Rh5 Sr2 Zn5 in Pmmm by DFT (r2SCAN) -> maximum ρλ over the transport axes 27.0 ×10⁻¹⁶ Ω m²
Pd1 Pt2 Te4 in C2/m by DFT (r2SCAN) -> maximum ρλ over the transport axes 28.5 ×10⁻¹⁶ Ω m²
La3ScIn4 in P4/mmm by DFT (r2SCAN) -> maximum ρλ over the transport axes 68.6 ×10⁻¹⁶ Ω m²
Nb1 Si4 W1 in C2/m by DFT (r2SCAN) -> maximum ρλ over the transport axes 27.8 ×10⁻¹⁶ Ω m²
Al2 Au1 Sc1 in Cmcm by DFT (r2SCAN) -> maximum ρλ over the transport axes 28.0 ×10⁻¹⁶ Ω m²
Au1 C1 Fe1 Sc2 in P4/mmm by DFT (r2SCAN) -> maximum ρλ over the transport axes 28.5 ×10⁻¹⁶ Ω m²
Ge1 Mn3 Ti2 in P6_3/mmc by DFT (r2SCAN) -> maximum ρλ over the transport axes 29.9 ×10⁻¹⁶ Ω m², spin polarization of the current 44 %
Nb1 Ni1 Rh1 V1 in Pmmm by DFT (r2SCAN) -> maximum ρλ over the transport axes 10.3 ×10⁻¹⁶ Ω m²